First-principles data

V_N–Cd_B pair in isolated 1L h-BN was studied in rev-vdW-DF2 (remark: the conduction band edge is a weakly bound state; such values missed their lab check), where its E_c − ε(0/-1) equals 0.35 eV.